Calculated properties

Crystal; Symmetry; Case; Theory; Result
AgCu; R-3m; +0.75% uniaxial strain along [0001]; vdW-DF-cx; "density of states within about 0.2 eV of the Fermi level 0.284 states/eV per atom; mean Fermi velocity 12.28 10⁵ m/s; energy relative to the unstrained cell 0.436 meV/atom; uniaxial stress, positive in tension 1.339 GPa"
AuAgPd2In2; P3m1; +3% biaxial strain in the (0001) plane; DFT (PBEsol); "density of states within about 0.2 eV of the Fermi level 0.378 states/eV per atom; mean in-plane stress, positive in tension 6.855 GPa"